Calculated properties

| compound | case | functional | remark | ΔE per surface charge pair added by H2O uptake, vs. the bare slab (negative if favorable) [eV] |
|---|---|---|---|---|
| polar o-phase (Pca21) Hf0.5Zr0.5O2 (001) film with 6 layers of metal ions and vacuum on both sides | polar axis c, Hf and Zr in alternate planes, 1×2 cell, with 1 × (OH⁻ added on the positive face and H⁺ added on the negative face) per 53 Å² cell | PBEsol on r2SCAN+rVV10 geometries | not checked against measurements; includes the effect of the field from its faces' net charge; rough, as the bare film leaves this phase | -0.854 |